Computed values

When Ho on Na's site in Rb2NaHoF6 [I4/m] (in the growth that favours it most) is calculated with r²SCAN with HSE06 band edges (remark: further charges may be stable), the formation energy with Fermi level in mid gap is -4.41 eV.
We ran r²SCAN with HSE06 band edges on interstitial H in Ba2NH [R-3m] and found that its transition level above valence band (+1/-1) is 1.68 eV and its transition level below conduction band (+1/-1) is 0.31 eV.